DFT results

Ru(10-11) with adsorbed C2H5 by rev-vdW-DF2 => shortest bond from adsorbate C to surface Ru 2.17 Å, shortest bond from adsorbate H to surface Ru 1.93 Å, longest C-H bond length within the adsorbate 1.17 Å, C-C bond length within the adsorbate 1.54 Å